Computed values

1. cubic bismuth orthosilicate (Bi4Si3O12) (I-43d): r2SCAN density 6.74 g/cc, energy above the convex hull of competing phases -24 meV/atom, cohesive energy per atom 5.19 eV atom⁻¹; vs experiment: density 6.8 g/cm³ (single crystal)
2. SrAlSi (P63/mmc): r2SCAN density 3.16 g/cc, energy above the convex hull of competing phases 9 meV/atom, cohesive energy per atom 3.81 eV atom⁻¹, electronic density of states at the Fermi level N(E_F) 0.38 per eV per atom
3. tetragonal Pm2AuZn (P4/mmm): r2SCAN density 9.41 g/cc, energy above the convex hull of competing phases 22 meV/atom, electronic density of states at the Fermi level N(E_F) 0.67 per eV per atom
4. tetragonal Rb2HgCl4 (P4/mmm): r2SCAN+rVV10 density 3.66 g/cc, energy above the convex hull of competing phases 75 meV/atom, cohesive energy per atom 2.73 eV atom⁻¹
5. trigonal TiBe2B2 (P-3m1): r2SCAN density 3.07 g/cc, energy above the convex hull of competing phases 554 meV/atom, cohesive energy per atom 5.05 eV atom⁻¹, electronic density of states at the Fermi level N(E_F) 0.38 per eV per atom
6. cubic LaCoH3 (Pm-3m): r2SCAN density 6.66 g/cc, cohesive energy per atom 3.53 eV atom⁻¹, electronic density of states at the Fermi level N(E_F) 0.395 per eV per atom
7. tetragonal KHgSb (P4/nmm): r2SCAN density 6.14 g/cc, cohesive energy per atom 1.66 eV atom⁻¹, electronic density of states at the Fermi level N(E_F) 0.252 per eV per atom
8. orthorhombic ScSI (Pmmn): vdW-DF-cx density 3.92 g/cc, energy above the convex hull of competing phases -7 meV/atom
9. trigonal BaCaIrH7 (P3m1): PBE density 4.93 g/cc, energy above the convex hull of competing phases 8 meV/atom, cohesive energy per atom 3.26 eV atom⁻¹
10. trigonal Zr2(CN2)N2 (P-3m1): r2SCAN+rVV10 density 4.76 g/cc, energy above the convex hull of competing phases -70 meV/atom, cohesive energy per atom 6.88 eV atom⁻¹
11. cubic MgPdIn (F-43m): PBEsol density 6.55 g/cc, electronic density of states at the Fermi level N(E_F) 0.46 per eV per atom
12. inverse perovskite Ti3InN: r2SCAN density 6.13 g/cc, cohesive energy per atom 5.22 eV atom⁻¹, electronic density of states at the Fermi level N(E_F) 0.426 per eV per atom; vs experiment: density 6.15 g/cm³ (cubic, X-ray density)
13. rhombohedral SrHfP2 (R-3m): r2SCAN density 5.99 g/cc, energy above the convex hull of competing phases -57 meV/atom, cohesive energy per atom 5.13 eV atom⁻¹, electronic density of states at the Fermi level N(E_F) 0.09 per eV per atom
14. rhombohedral Tl2AcAuTe3 (R3m): r2SCAN+rVV10 density 8.21 g/cc, energy above the convex hull of competing phases 37 meV/atom, cohesive energy per atom 3.67 eV atom⁻¹
15. rhombohedral NaVWO6 (R3): PBE density 5.24 g/cc, energy above the convex hull of competing phases 84 meV/atom, cohesive energy per atom 5.91 eV atom⁻¹
16. HfAuAl (Pnma): r2SCAN density 12.39 g/cc, cohesive energy per atom 5.05 eV atom⁻¹, electronic density of states at the Fermi level N(E_F) 0.42 per eV per atom
17. tetragonal Li2Sn3 (P4/mbm): r2SCAN density 5.47 g/cc, cohesive energy per atom 2.78 eV atom⁻¹, electronic density of states at the Fermi level N(E_F) 0.322 per eV per atom
18. trigonal Al3B4N (P3m1): r2SCAN density 2.95 g/cc, energy above the convex hull of competing phases 132 meV/atom, cohesive energy per atom 5.36 eV atom⁻¹, electronic density of states at the Fermi level N(E_F) 0.10 per eV per atom
19. orthorhombic Zr2NiN (Cmcm): r2SCAN density 7.32 g/cc, energy above the convex hull of competing phases 86 meV/atom, cohesive energy per atom 6.32 eV atom⁻¹, electronic density of states at the Fermi level N(E_F) 0.67 per eV per atom
20. tetragonal CaAg2 (I4/mmm): r2SCAN density 6.44 g/cc, energy above the convex hull of competing phases 65 meV/atom, cohesive energy per atom 2.82 eV atom⁻¹, electronic density of states at the Fermi level N(E_F) 0.44 per eV per atom
21. tetragonal lithium calcium germanate (Li2CaGeO4) (I-42m): r2SCAN density 3.66 g/cc, energy above the convex hull of competing phases -15 meV/atom, cohesive energy per atom 5.01 eV atom⁻¹
22. cubic rhenium sulfide selenide (ReSeS) (F-43m), no spin: r2SCAN+rVV10 density 8.80 g/cc, cohesive energy per atom 5.17 eV atom⁻¹
23. monoclinic Ca3PdS4 (C2/m): r2SCAN+rVV10 density 3.40 g/cc, energy above the convex hull of competing phases 120 meV/atom, cohesive energy per atom 4.79 eV atom⁻¹
24. cubic Th4Sb3 (I-43d): r2SCAN density 9.92 g/cc, cohesive energy per atom 5.38 eV atom⁻¹, electronic density of states at the Fermi level N(E_F) 0.812 per eV per atom